First-principles data

fluorinated wz-ZnO(10-10) (11.9 F/nm²) with adsorbed C2H4, molecular adsorption, coverage 0.75 nm⁻² by r²SCAN+rVV10 (remark: the surface is metastable, as it has a lower form; a bond of the surface opens) → minimum C-Zn distance between adsorbate C and surface Zn 2.29 Å, largest C-C bond length change upon adsorption 0.021 Å, largest adsorption-induced change in C-H bond length 0.004 Å